## Cd2 Cl3 I5 Mg2, two-dimensional crystal, +2% in-plane biaxial strain
GGA-PBEsol results
E<sub>strain</sub>: 3.761 meV per atom
avg. in-plane σ<sub>2D</sub> (tension > 0): 0.725 N/m